tetragonal Ba₂Ag₂NiO₂Se₂ (I4/mmm, #139), (001) facet, top layer half a plane of Se, then 2 Ag, from the bulk band edges
functional: r2SCAN
electron affinity (EA): 5.39 eV

Cd4Te3Se (R3m), (10-116) surface, ending in Cd4Te3Se over Cd4Te3Se, from the bulk band edges
functional: HSE06
electron affinity (EA): 4.52 eV

monoclinic Ba₃Si₂As₄ (C2/c, #15), (001) facet, top layer Si, then As, from the bulk band edges
functional: HSE06
electron affinity (EA): 2.74 eV

rhombohedral ordered Cd₀.₅Zn₀.₅Te₀.₅Se₀.₅ (R3m, #160), (011̄8) facet, top layer half a plane of CdSe, then ZnTe, from the bulk band edges
functional: HSE06
electron affinity (EA): 4.18 eV